Calculated properties

r2SCAN+rVV10 gives Si(111):H, one H on each top Si atom, after substituting Cl for 5.2 H per nm² (1.15 nm² cell) a mean Bader charge (added Cl bonded to 1 Si) of -0.76 e and a mean Cl-Si bond length (added Cl bonded to 1 Si) of 2.071 Å. r2SCAN+rVV10 gives F-bearing a-HfO2 + 6.7 HF(ads)/nm² in a rearranged geometry (1.20 nm² cell) (remark: a rebuilt layer, which a real surface needn't reach; one patch of a glass that a learned potential made) a mean Bader charge (added H bonded to 1 O) of 0.65 e and a mean H-O bond length (added H bonded to 1 O) of 0.980 Å. r2SCAN+rVV10 predicts that Br/Cu(100) with 3.9 Br atoms nm⁻² adsorbed on the originally clean surface (1.01 nm² cell) has a mean Bader charge (added Br bonded to 4 Cu) of -0.47 e and a mean Br-Cu bond length (added Br bonded to 4 Cu) of 2.571 Å. r2SCAN+rVV10 predicts that initially bare Rh(100), after adsorbing 27.9 O per nm² (1.15 nm² cell) (remark: a rebuilt layer, which a real surface needn't reach; its electronic state is in doubt) has a mean Bader charge (added O bonded to 3 Rh) of -0.76 e and a mean O-Rh bond length (added O bonded to 3 Rh) of 1.979 Å. r2SCAN+rVV10 predicts that structurally rearranged OH-functionalized amorphous SiO2 that has adsorbed 5.5 HF molecules per square nanometer (1.45 nm² cell) (remark: a rebuilt layer, which a real surface needn't reach; one patch of a glass that a learned potential made) has a mean Bader charge (added F bonded to 1 Si) of -0.86 e and a mean F-Si bond length (added F bonded to 1 Si) of 1.598 Å. r2SCAN+rVV10 gives AlN(10-10), with one NH2 on each top Al and one H on each top N, after replacing 4.3 NH2 per nm² by Cl (0.93 nm² cell) a mean Bader charge (added Cl bonded to 1 Al) of -0.83 e and a mean Cl-Al bond length (added Cl bonded to 1 Al) of 2.179 Å. r2SCAN+rVV10 gives the HF/α-Al2O3(0001) adsorption system (0.7 molecules nm⁻², initially clean surface) (1.37 nm² cell) a mean Bader charge (added F bonded to 1 Al) of -0.89 e and a mean F-Al bond length (added F bonded to 1 Al) of 1.659 Å. r2SCAN+rVV10 predicts that surface-hydroxylated m-ZrO2(-111) having 4.5 bridging hydroxyls (OH) per nm² and then taking up 4.5 HF/nm² (1.33 nm² cell) (remark: a rebuilt layer, which a real surface needn't reach) has a mean Bader charge (added F bonded to 1 Zr) of -0.76 e and a mean F-Zr bond length (added F bonded to 1 Zr) of 2.002 Å. r2SCAN+rVV10 gives an originally bare rutile-type TiO2(110) slab with 5.2 O nm⁻² removed and 2 Br added in place of each (1.15 nm² cell) (remark: a rebuilt layer, which a real surface needn't reach; sensitive to the slab's thickness) a mean Bader charge (added Br bonded to 2 Ti) of -0.54 e and a mean Br-Ti bond length (added Br bonded to 2 Ti) of 2.629 Å. r2SCAN+rVV10 gives wurtzite ZnO(0001) hydroxylated with 5.6 bridging OH per nm², after adsorption of 0.9 HF per nm² (1.08 nm² cell) (remark: a rebuilt layer, which a real surface needn't reach; the polar slab has an unscreened field) a mean Bader charge (added F bonded to 3 Zn) of -0.80 e and a mean F-Zn bond length (added F bonded to 3 Zn) of 2.166 Å. r2SCAN+rVV10 predicts that the 2×1-reconstructed Si0.5Ge0.5(100) surface, one H per dimer atom, after 3.3 H per square nanometre are replaced by Br (1.23 nm² cell) (remark: one random arrangement of the alloy) has a mean Bader charge (added Br bonded to 1 Si) of -0.69 e and a mean Br-Si bond length (added Br bonded to 1 Si) of 2.243 Å.